DFT results

Ca3BO3P (P63/mmc, no. 194), hole-type charge carriers
functional: HSE06 + SOC
Seebeck coefficient S at T = 900 K and doping concentration 1e+18 cm⁻³: 862 uV/K
Seebeck coefficient S at T = 900 K and doping concentration 1e+19 cm⁻³: 664 uV/K
Seebeck coefficient S at T = 900 K and doping concentration 1e+20 cm⁻³: 465 uV/K
Seebeck coefficient S at T = 900 K and doping concentration 1e+21 cm⁻³: 266 uV/K

Ir3Ge7(100)/Mo2N(001) interface
functional: r2SCAN+rVV10
remark: the work of separation and contact potential missed their lab checks
work function difference (Ir3Ge7 minus Mo2N): 0.65 eV

Ca4SiN4 (P21/c, no. 14), point defect V(Si)
functional: r2SCAN with HSE06 band edges
(+1/0) donor level above the valence band: 1.46 eV
(+1/0) donor level below the conduction band: 1.00 eV
(0/-1) acceptor level above the valence band: 1.60 eV
(0/-1) acceptor level below the conduction band: 0.86 eV

V2BaTeO8 (P21/c, no. 14), point defect Mo(V), reduced coordinates (0.49, 0.16, 0.41), position 4e
functional: r2SCAN with HSE06 band edges
(+1/0) donor level above the valence band: 2.65 eV
(+1/0) donor level below the conduction band: 1.23 eV

Ir6Rh5Fe (Immm, no. 71)
functional: DFT-r2SCAN
asymmetry parameter η of the Fe EFG tensor: 0.70

Co2LaAsN (Cmcm, no. 63)
functional: r2SCAN + SOC
MCA constant: 0.27 MJ/m³
magnetic anisotropy ΔE: 0.061 meV per magnetic atom

NbMoIr2 (P4/mmm)
functional: DFT-r2SCAN
size of the Ir NMR quadrupolar coupling C_Q: 64.6 MHz
highest NQR transition frequency for Ir: 34.4 MHz

SnAu2BaSe4 (I222, no. 23)
functional: r2SCAN+rVV10
size of the Au NMR quadrupolar coupling C_Q: 531 MHz
highest NQR transition frequency for Au: 266 MHz

CuIr3Ce2 (R-3m, no. 166), 193Ir Mössbauer effect
functional: DFT-r2SCAN
quadrupolar splitting for Ir: 4.78 mm/s
EFG tensor eigenvalue V_zz for Ir: 28.4 ×10²¹ V/m²
asymmetry parameter η of the Ir EFG tensor: 0.75

Ga3AuBa2Ge4 (P-4m2, no. 115)
functional: DFT-r2SCAN
size of the Au NMR quadrupolar coupling C_Q: 76.5 MHz
highest NQR transition frequency for Au: 38.3 MHz

K6OBr3 (R-3c, no. 167)
functional: r2SCAN+rVV10
number of electrons in occupied 3p states per K atom: 5.9
potassium 3p band centre (filled states only, valence band top at zero): -15.46 eV
number of electrons in occupied 2p states per O atom: 5.4
oxygen 2p band centre (filled states only, valence band top at zero): -1.78 eV
number of electrons in occupied 4p states per Br atom: 5.7
bromine 4p band centre (filled states only, valence band top at zero): -4.99 eV

CsAgHgCl4 (P21/m)
functional: r2SCAN+rVV10
asymmetry parameter η of the Ag EFG tensor: 0.23

Ca4MgIr (C2/c)
functional: DFT-r2SCAN
EFG tensor eigenvalue V_zz for Ir: -32.9 ×10²¹ V/m²
asymmetry parameter η of the Ir EFG tensor: 0.25

Sc3Co (Cmcm)
functional: r2SCAN + SOC
orbital magnetic moment of cobalt with spins along the b axis: 0.038 Bohr magnetons

La2Au6Ga3 (R-3c)
functional: DFT-r2SCAN
EFG tensor eigenvalue V_zz for Au: 12.2 ×10²¹ V/m²
asymmetry parameter η of the Au EFG tensor: 0.88

K6OCl3 (R-3c)
functional: r2SCAN+rVV10
ΔE_f: -1.71 eV/atom